Calculated properties

Formula, Symmetry, System, Method, Remark, Result
C11b Cr2Al, -, "Be dopant on an Al site (Be_Al), 1 in 9", hybrid DFT (HSE06), -, density of states within about 0.4 eV of the Fermi level 0.471 states/eV per atom
NpIr2Si2, P4/nmm, "neutral Ir antisite on the Np site (Ir_Np), 40-atom cell", DFT (r2SCAN), not the ground state, density of states within about 0.4 eV of the Fermi level 0.714 states/eV per atom; spin polarisation near the Fermi level 42.13 %; net spin moment of the cell 26.25 μB; largest spin moment on one atom 3.651 μB
TiNi5Si, P4/mmm, "Ag dopant on a Ni site (Ag_Ni) (12-fold site), 1 in 20", DFT (PBEsol), -, density of states within about 0.4 eV of the Fermi level 0.558 states/eV per atom
CaScAu4Al2, R-3m, -, hybrid DFT (HSE06), -, density of states within about 0.4 eV of the Fermi level 0.330 states/eV per atom
GdCo9Si2, I4_1/amd, -, GAM, -, density of states within about 0.4 eV of the Fermi level 1.176 states/eV per atom; spin polarisation near the Fermi level -60.91 %; largest spin moment on one atom 6.611 μB
Sn2GeTe4, P-1, "Al dopant on a Sn site (Al_Sn), 1 in 10", HSE03, -, density of states within about 0.4 eV of the Fermi level 0.323 states/eV per atom
Nb3WMo4, P4/mmm, "neutral Nb vacancy (site 1 of 2), 32-atom cell", DFT (PBEsol), -, density of states within about 0.4 eV of the Fermi level 0.698 states/eV per atom
Nb13W3, Amm2, "neutral Nb vacancy (site 3 of 7), 32-atom cell", hybrid DFT (HSE06), -, density of states within about 0.4 eV of the Fermi level 0.921 states/eV per atom
Sc3PdGa5, P-62m, "Pb dopant on a Ga site (Pb_Ga) (12-fold site), 20% Pb", DFT (r2SCAN), -, density of states within about 0.4 eV of the Fermi level 0.403 states/eV per atom
Zr2W2C3, R-3m, "Hf dopant on a W site (Hf_W), 1 in 8", N12, -, density of states within about 0.4 eV of the Fermi level 0.339 states/eV per atom
FeIr3, Pm-3m, "Sn dopant on an Ir site (Sn_Ir), 1 in 24", DFT (r2SCAN), -, density of states within about 0.4 eV of the Fermi level 0.838 states/eV per atom; spin polarisation near the Fermi level 19.86 %; largest spin moment on one atom 3.306 μB
HfCuGe2, P4/nmm, "Ti dopant on a Hf site (Ti_Hf), 1 in 8", DFT (PBEsol), -, density of states within about 0.4 eV of the Fermi level 0.378 states/eV per atom